DFT results

Hg₂MgSTe₂ in P3m1, (11-20) slab, thickness t = 8.9 Å | DFT-r2SCAN | ionization potential: 5.64 eV
AuNa₂Pb₂Pd in F222 | DFT-PBE (remark: doubtful: it includes the strain energy of another functional's geometry) | energy of mixing from NaAuPb and NaPdPb in the Fmmm structure: -5.196 meV/atom
N₂NbV in Pmm2, neutral interstitial O atom (Oᵢ), 32-atom simulation cell | DFT-PBE | density of states within about 0.4 eV of the Fermi level: 0.222 states/eV per atom
Al₅Mg₂ in I4/mmm, Ag at the Mg position (Ag_Mg), 1 in every 10 substituted | DFT-PBEsol | density of states within about 0.4 eV of the Fermi level: 0.370 states/eV per atom
Ga₄SSe₂Te in P3m1, neutral vacant Se site (Va_Se) (site 1 of 2), 32-atom supercell, referenced to the pure elements | DFT-r2SCAN (remark: doubtful: it includes the strain energy of another functional's geometry) | defect formation energy: 3.27 eV
Nb2CN in Imm2, (100) surface, 4.5 Å film | DFT-PBE | density of states within about 0.2 eV of the Fermi level: 0.752 states/eV per atom
SSe₄Zn₅ in I-4m2, (100) slab, thickness t = 5.9 Å | PET-MAD-S 1.6 (machine-learned potential) | surface energy: 0.49 J/m²
rutile TiO2 in P42/mnm, (110) surface, 6.4 Å film | DFT-PBE (remark: doubtful: it includes the strain energy of another functional's geometry) | surface energy: 0.22 J/m² [measured: TiO2 (rutile, P42/mnm): mean surface energy 2.2 J/m² (calorimetry)]
CuAu-ordered AsGa₂P, neutral vacant P site (Va_P), 32-atom simulation cell | DFT (LDA) | mean outward shift of the defect site's first shell of neighbours: -0.218 Å | largest shift of a host atom: 0.241 Å
S₃Sb₄SeTe₂, neutral vacant Te site (Va_Te) (6-fold site) in a sheet, 20-atom supercell, referenced to the pure elements | PBEsol+D3 (remark: doubtful: it includes the strain energy of another functional's geometry) | defect formation energy: 1.60 eV
SeTeZn₂ in Cm, biaxially strained by -1.5% in the (11-20) plane | DFT-PBEsol | lattice constant a: 7.040 Å | lattice constant b: 4.201 Å | lattice constant c: 6.682 Å
GaIn₂O₆Sc in R3, Hg at the In position (Hg_In) (site 2 of 2), 1 in every 8 substituted | r²SCAN+rVV10 (remark: doubtful: it includes the strain energy of another functional's geometry) | substitution energy: 5.13 eV